Calculated properties

Lu2TiO5 [Cmcm, no. 63] / r2SCAN / cell volume per atom 13.9 Å^3/atom
Tl2MgSiTe4 [I-42m, no. 121] / r2SCAN / cell volume per atom 32.4 Å^3/atom